Computed values

adsorbate-free Ge(100) with dimers buckled in a p(2×2) pattern relative to a-SiO<sub>2</sub> (OH coverage 4.1 nm⁻²), initial uptake of SiH4 with no inhibitor, precursor at 10 Pa by transition-state theory on HSE06-D3(BJ)//r2SCAN+rVV10 (no better than guessing on published processes) (remark: r2SCAN+rVV10 missed its lab check on sticking probabilities; first steps on ideal surfaces, not a film's selectivity; one patch of a glass that a learned potential made; the slab has a lower form; this approach missed its lab check on selectivity) → log10 of the ratio of the uptake rate on bare Ge to that on SiO<sub>2</sub> at 400 °C 8.2